DFT results

MoRhPt [Imm2] | r2SCAN | unscreened free-carrier plasma energy ħω_p: 6.60 eV | minimum unscreened plasma energy over polarizations: 4.49 eV | solar absorptance of an opaque sample: 32 % | luminous transmittance of a 10 nm thick film: 7 % | energy width ΔE of the hyperbolic window: 0.00 eV | absorptive part ε2 of the interband dielectric function averaged from 800 to 2500 nm: 43